Simulation summary

Crystal	Symmetry	System	Theory	Result
NiK2Cl4	I4/mmm	-	PBEsol+SOC	calculated band gap 0.00 eV
SnPd6Te2	P-62m	(10-10) face, slab thickness = 12.9 Å	HSE06	E_vac − EF 4.62 eV
Al4GaAsSb4	Imm2	(100) face, slab thickness = 8.6 Å	HSEsol	electron affinity (EA) 4.01 eV
SnGa3V12	Pmmm	Va_Ga^{0} (site 1 of 2), 32-atom supercell	r2SCAN	density of states within about 0.4 eV of the Fermi energy 1.238 states/eV per atom
In2TeSe	R-3m	neutral Te-on-In antisite, 28-atom cell, from the pure elements	PBEsol	defect formation enthalpy ΔHf 0.91 eV
Li2KSb	Pmmn	-	HSE06	ΔEf -0.66 eV/atom
GeScGaTe4	I-4	-	B3PW91	calculated band gap 1.12 eV
CdZn3Pt2Pd6	I4mm	-	r2SCAN	V/N 14.8 A^3/atom
Zn2OS	I-42d	(110) face, slab thickness = 5.2 Å	HSE06	ionization potential (IP) 6.72 eV
AlGa4N2As3	R3m	-	HISS	calculated band gap 0.00 eV
Si2Te	-	Bi_Te in a sheet, 1 out of 8	r2SCAN	calculated gap between the highest occupied and lowest unoccupied levels 0.000 eV
Au4InSn2	Pbam	Pt substituting for Au (next to 2 Au, 2 In and 3 Sn), 1 in 16	r2SCAN	substitution energy E_sub -0.48 eV
Zn2Cu3Ta	P4/mmm	H_i^{0}, 24-atom supercell	LDA	density of states within about 0.4 eV of the Fermi energy 0.373 states/eV per atom
TlRbI2	R-3m	(10-10) face, slab thickness = 7.2 Å	r2SCAN	surface energy per unit area 0.20 J/m²
ZnMoF6	R-3	-	r²SCAN+rVV10	largest on-site spin moment 1.281 μB
Cu5Pt6Sb	Immm	(001) face, slab thickness = 5.9 Å	HSE06	density of states within about 0.2 eV of the Fermi energy 0.331 states/eV per atom